## Co2Rh2NiAg intermetallic in Amm2, orthorhombic, same cell size and shape as Co2Cu2NiAg
DFT (PBEsol) results
DOS within ~0.2 eV of EF: 1.271 states/eV per atom
DOS spin polarization near EF: -30.55 %
max. atomic spin moment ms: 1.731 Bohr magnetons

## BaCuGa3 intermetallic in I4mm, tetragonal, (001)-plane biaxial strain: +1.6%
TASK results
DOS within ~0.2 eV of EF: 0.369 states/eV per atom

## TaW5Mo4 intermetallic in P4/mmm, tetragonal, (001)-plane biaxial strain: -1.5%
DFT-LDA results
remark: doubtful
DOS within ~0.2 eV of EF: 0.571 states/eV per atom

## lanthanum copper cobalt phosphide LaCuCoP2 in I-4m2, tetragonal
DFT-LDA results
DOS within ~0.2 eV of EF: 0.520 states/eV per atom

## PtNi3Al4 intermetallic in Im-3m, cubic
HISS results
DOS within ~0.2 eV of EF: 0.250 states/eV per atom
isotropic shear modulus μ (Hill approximation): 75.65 GPa
E_VRH: 199.6 GPa
elastic stiffness coefficient c11: 232.7 GPa
elastic stiffness coefficient c12: 160.1 GPa
elastic stiffness coefficient c44: 123.1 GPa

## RuNi2Al3 intermetallic in P-3m1, trigonal, (11-20)-plane biaxial strain: -0.75%
DFT (PBEsol) results
DOS within ~0.2 eV of EF: 0.503 states/eV per atom
strain energy per atom: 1.493 meV per atom
⟨σ∥⟩ (tension positive): -2.704 GPa

## Cu2AuIn intermetallic in P4/mmm, tetragonal
DFT (r2SCAN) results
DOS within ~0.2 eV of EF: 0.271 states/eV per atom
mean carrier speed at the Fermi energy: 11.87 10⁵ m/s
isotropic shear modulus μ (Hill approximation): 36.90 GPa
E_VRH: 101.2 GPa
elastic stiffness coefficient c11: 174.3 GPa
elastic stiffness coefficient c12: 107.1 GPa

## NiPt2 intermetallic in Cmmm, orthorhombic
AM05 results
DOS within ~0.2 eV of EF: 1.710 states/eV per atom
DOS spin polarization near EF: -41.64 %
max. atomic spin moment ms: 0.714 Bohr magnetons

## lithium molybdenum fluoride Li2MoF6 in P312, trigonal, under biaxial strain of -1.5% in the (0001) plane, other dimensions fixed
DFT-LDA results
DOS within ~0.2 eV of EF: 0.852 states/eV per atom
DOS spin polarization near EF: 100 %
max. atomic spin moment ms: 1.611 Bohr magnetons

## MgTi3Ni4 in R-3m
DFT (r2SCAN) results
DOS within ~0.2 eV of EF: 0.844 states/eV per atom
isotropic shear modulus μ (Hill approximation): 55.89 GPa
E_VRH: 148.6 GPa
elastic stiffness coefficient c11: 232.0 GPa
elastic stiffness coefficient c12: 122.2 GPa
elastic stiffness coefficient c13: 101.2 GPa

## AgCu intermetallic in P4/mmm, tetragonal, uniaxial strain ∥ [110]: -2.25%, transverse dimensions constant
OFR2 results
DOS within ~0.2 eV of EF: 0.277 states/eV per atom
mean carrier speed at the Fermi energy: 10.17 10⁵ m/s
strain energy per atom: 4.199 meV per atom
stress along the uniaxial loading direction (positive for tension): -3.994 GPa

## Au3Sn intermetallic in I4/mmm, tetragonal
r2SCAN+rVV10 results
DOS within ~0.2 eV of EF: 0.262 states/eV per atom
mean carrier speed at the Fermi energy: 9.394 10⁵ m/s

## copper tin antimonide CuSn6Sb2 in P-62m, hexagonal
DFT (r2SCAN) results
remark: doubtful
DOS within ~0.2 eV of EF: 0.432 states/eV per atom

## A15 AuTa3 in Pm-3n, cubic, (111)-plane biaxial strain: -3%
DFT (PBEsol) results
DOS within ~0.2 eV of EF: 1.269 states/eV per atom
strain energy per atom: 21.17 meV per atom
⟨σ∥⟩ (tension positive): -7.364 GPa

## manganese tungsten phosphide MnWP2 in P63/mmc, hexagonal
DFT (r2SCAN) results
DOS within ~0.2 eV of EF: 0.437 states/eV per atom
max. atomic spin moment ms: 2.621 Bohr magnetons

## 2H-NbS2 in P63/mmc, hexagonal, uniaxial strain ∥ [1-100]: +1.5%, transverse dimensions constant
MS1 results
DOS within ~0.2 eV of EF: 0.910 states/eV per atom